Si (space group Fd3̄m, no. 227), ordered alloy formed by replacing 1 out of every 16 Si atoms with B, neutral Si15B cell of symmetry F-43m, in shear on (111) along [11-2], other stresses relaxed by r2SCAN → separation of the neighboring silicon atoms pulled apart most when sheared to 17.5% strain 2.441 Å, separation of the neighboring silicon atoms pulled apart most when sheared to 21% strain 2.459 Å, separation of the neighboring silicon atoms pulled apart most when sheared to 24.5% strain 2.475 Å, separation of the neighboring silicon atoms pulled apart most when sheared to 28% strain 2.491 Å, separation of the neighboring silicon atoms pulled apart most when sheared to 31.5% strain 2.513 Å, separation of the neighboring silicon atoms pulled apart most when sheared to 35% strain 2.550 Å
WSi₂ (space group I4/mmm, no. 139), C11b structure, in tension along [100], other stresses relaxed by r2SCAN → interatomic distance for the most elongated Si–Si neighbor pair under 12.5% tensile strain 2.732 Å
CoSi2 (space group Fm-3m), fluorite-type structure, in uniaxial strain normal to (100), lateral lattice held by r2SCAN (remark: run without spin, though a magnetic state lies lower at the highest stress) → interatomic distance for the most elongated Si–Si neighbor pair under 15% tensile strain 3.055 Å, interatomic distance for the most elongated Si–Si neighbor pair under 18% tensile strain 3.135 Å, interatomic distance for the most elongated Si–Si neighbor pair under 21% tensile strain 3.214 Å, interatomic distance for the most elongated Si–Si neighbor pair under 24% tensile strain 3.294 Å
TiSi₂ (space group Fddd, no. 70), C54 structure, axes b < a < c, in tension along [110], other stresses relaxed by r2SCAN → interatomic distance for the most elongated Si–Si neighbor pair under 12.5% tensile strain 3.132 Å, interatomic distance for the most elongated Si–Si neighbor pair under 14% tensile strain 3.199 Å, interatomic distance for the most elongated Si–Si neighbor pair under 14.6% tensile strain 3.236 Å, interatomic distance for the most elongated Si–Si neighbor pair under 15% tensile strain 3.270 Å, interatomic distance for the most elongated Si–Si neighbor pair under 15.3% tensile strain 3.283 Å, interatomic distance for the most elongated Si–Si neighbor pair under 15.6% tensile strain 3.344 Å